DFT results

With r2SCAN+rVV10, we obtain for a freestanding (010)-oriented antipolar Pbca Hf0.5Zr0.5O2 thin film with a thickness of 8 cation layers (pristine surface, alternating planes of hafnium and zirconium, indexed using lattice parameters 10.0, 5.2 and 5.1 Å) (remark: not checked against measurements) a cation Bader charge averaged over cation layer 7 (layer 1 at the face with the higher vacuum level) of 2.66 e and a cation Bader charge averaged over cation layer 8 (layer 1 at the face with the higher vacuum level) of 2.58 e.
With r2SCAN+rVV10, we obtain for a slab model of the orthorhombic Pca21 ZrO2 (011) surface (free-standing, 8 cation layers) (polar axis c, with 1 × (O added as a peroxide) on each face per 38 Å² cell, faces named by its polarization as cut) (remark: not checked against measurements; the film left that phase as it relaxed, and what it became depends on the search) a mean cation q_Bader (cation layer 7 from the +P face) of 2.66 e and a mean cation q_Bader (cation layer 8 from the +P face) of 2.62 e.
With r2SCAN+rVV10, we obtain for a slab model of the orthorhombic Pca21 HfO2 (101) surface (free-standing, 8 cation layers) (polarization along c, NH substituted for O on both surfaces, 1 per surface per 36 Å² cell) (remark: not checked against measurements; it may have no barrier to the lower form; only metastable) a mean cation q_Bader (cation layer 7 from the +P face) of 2.62 e and a mean cation q_Bader (cation layer 8 from the +P face) of 2.56 e.